First-principles data

| formula | symmetry | case | measured | method | result |
|---|---|---|---|---|---|
| CoNiAc₂O₆ | #148 | - | - | PBE+U | ρ 8.96 g/cm3 |
| Sn₇CdAu₂ | #160 | - | - | GGA-PBEsol | ρ 7.59 g/cm3; D(E_F) 0.28 per eV per atom |
| MnNaAs | #129 | - | density = 4.09 g/cm³ (Cu2Sb type, measured density) | r²SCAN | ρ 4.13 g/cm3; cohesive energy (E_coh) 3.07 eV atom⁻¹ |
| TaScB₃ | #63 | no spin | - | r²SCAN | ρ 8.24 g/cm3; cohesive energy (E_coh) 7.00 eV atom⁻¹; D(E_F) 0.27 per eV per atom |